Relaxed structures from a DFT study of one impact of a neutral 25 eV F atom on bare Si(100), with buckled dimers (p(2×2)); incident along the normal, aimed at a point 0.1 Å from the highest Si atom, on a line that passes 0.10 Å from Si at the top and 1.82 Å from Si 1.4 Å below the top

They can include metastable forms, forms that only their symmetry keeps from distorting, and reference structures, such as a clean host or a free molecule. Many lattices were held, and may come from another functional. Learned potentials proposed many of the starting structures, and made any amorphous part.

A slab after an impact (32 H and 144 Si atoms), relaxed in r2SCAN with the first 64 atoms held:
176
Lattice="10.8715 10.8715 0 -10.8715 10.8715 0 0 0 25.9" pbc="T T F"
H -1.903 3.509 2
H 3.515 3.532 2.007
H -0.791 4.62 2
H 4.622 4.638 2.007
H -4.622 6.233 2.007
H 0.791 6.251 2
H -3.515 7.339 2.007
H 1.903 7.362 2
H -7.338 8.945 2
H 3.533 8.945 2
H -1.92 8.968 2.007
H 8.951 8.968 2.007
H -6.227 10.056 2
H -0.814 10.074 2.007
H 4.644 10.056 2
H 10.057 10.074 2.007
H -10.057 11.669 2.007
H -4.644 11.687 2
H 0.814 11.669 2.007
H 6.227 11.687 2
H -8.951 12.775 2.007
H -3.533 12.798 2
H 1.92 12.775 2.007
H 7.338 12.798 2
H -1.903 14.381 2
H 3.515 14.404 2.007
H -0.791 15.492 2
H 4.621 15.51 2.007
H -4.622 17.105 2.007
H 0.791 17.123 2
H -3.515 18.211 2.007
H 1.903 18.234 2
Si 0 0 2.928
Si -2.718 2.718 2.928
Si 2.718 2.718 2.928
Si -5.436 5.436 2.928
Si 0 5.436 2.928
Si 5.436 5.436 2.928
Si -8.154 8.154 2.928
Si -2.718 8.154 2.928
Si 2.718 8.154 2.928
Si 8.154 8.154 2.928
Si -5.436 10.872 2.928
Si 0 10.872 2.928
Si 5.436 10.872 2.928
Si -2.718 13.589 2.928
Si 2.718 13.589 2.928
Si 0 16.307 2.928
Si -1.359 1.359 4.287
Si -4.077 4.077 4.287
Si 1.359 4.077 4.287
Si -6.795 6.795 4.287
Si -1.359 6.795 4.287
Si 4.077 6.795 4.287
Si -9.513 9.513 4.287
Si -4.077 9.513 4.287
Si 1.359 9.513 4.287
Si 6.795 9.513 4.287
Si -6.795 12.231 4.287
Si -1.359 12.231 4.287
Si 4.077 12.231 4.287
Si -4.077 14.948 4.287
Si 1.359 14.948 4.287
Si -1.359 17.666 4.287
Si -2.713 5.427 5.64
Si 0.001 8.149 5.633
Si 5.417 8.177 5.65
Si -8.163 10.874 5.642
Si 2.713 10.877 5.616
Si 8.141 10.883 5.649
Si -5.44 13.6 5.641
Si 0.01 13.577 5.642
Si 5.441 13.586 5.616
Si -2.745 16.288 5.643
Si 2.741 16.286 5.641
Si 0.037 19.038 5.63
Si -0.002 2.719 5.669
Si 2.716 5.437 5.665
Si -5.425 8.146 5.667
Si -2.717 10.867 5.664
Si -1.376 4.078 7.027
Si -4.047 6.766 7.017
Si 1.338 6.803 7.009
Si 6.761 6.799 7.026
Si -6.797 9.538 6.992
Si -1.348 9.483 7.002
Si 4.045 9.541 6.994
Si 9.547 9.55 7.006
Si -9.502 12.225 7.026
Si -4.099 12.247 6.996
Si 1.363 12.205 6.986
Si 6.775 12.253 6.996
Si -6.788 14.944 7.022
Si -1.361 14.905 7.028
Si 4.108 14.93 6.986
Si 1.42 17.666 7.025
Si -1.293 17.62 7.123
Si 2.68 8.198 8.346
Si 0.013 10.848 8.346
Si 5.379 10.929 8.332
Si 2.736 13.567 8.295
Si -0.037 5.464 8.381
Si -2.686 8.123 8.374
Si -8.123 8.192 8.376
Si 8.148 8.205 8.404
Si -10.827 10.843 8.414
Si -5.465 10.91 8.367
Si -8.143 13.583 8.39
Si -2.771 13.595 8.378
Si 8.128 13.574 8.385
Si 0.102 16.215 8.449
Si 5.48 16.246 8.363
Si -5.435 16.296 8.413
Si -6.751 6.777 9.627
Si -4.079 9.517 9.625
Si 6.751 9.589 9.638
Si -1.37 12.216 9.627
Si 1.331 4.085 9.676
Si 4.054 6.857 9.666
Si 9.459 12.156 9.705
Si 4.029 12.265 9.745
Si -1.359 6.795 9.841
Si -9.452 9.511 9.818
Si 1.352 9.521 9.786
Si -6.796 12.257 9.818
Si 1.466 14.844 9.758
Si -4.076 14.947 9.817
Si 6.789 14.886 9.823
Si -1.322 17.66 9.831
Si -5.422 8.16 10.936
Si -2.743 10.881 10.938
Si -0.04 2.692 10.981
Si 2.67 5.489 10.989
Si 5.447 8.226 10.96
Si -0.035 13.551 10.962
Si 2.805 16.296 10.966
Si 8.144 10.779 11.122
Si -2.765 5.431 11.192
Si 0 8.199 11.218
Si -8.119 10.875 11.232
Si 2.702 10.92 11.151
Si 5.408 13.503 11.206
Si -5.426 13.604 11.222
Si -2.679 16.268 11.186
Si 0.132 18.957 11.182
Si 1.28 1.429 12.446
Si -1.432 3.927 12.43
Si 4.001 4.189 12.427
Si 6.903 6.975 12.393
Si -1.378 9.682 12.443
Si 4.372 9.765 12.354
Si 1.212 12.228 12.449
Si -4.233 6.795 12.453
Si 1.573 6.962 12.503
Si -6.634 9.491 12.457
Si 6.336 11.641 12.463
Si -4.081 12.091 12.458
Si -1.189 14.944 12.463
Si 4.116 15.046 12.47
Si 1.419 17.456 12.459
Si -1.307 20.251 12.516
Si 0.639 4.881 13.134
Si 4.813 6.295 13.102
Si -7.422 7.428 13.111
Si -3.419 8.848 13.092
Si 8.468 12.632 13.111
Si -2.029 12.903 13.103
Si 2.025 14.291 13.07
Si 7.535 8.939 13.492
Si 10.323 11.317 13.532
Si 2.173 3.288 13.577
Si 3.4 7.985 13.785
Si -5.873 5.873 13.898
Si -4.966 10.4 13.88
Si -0.478 11.348 13.872
Si 0.482 15.827 13.905
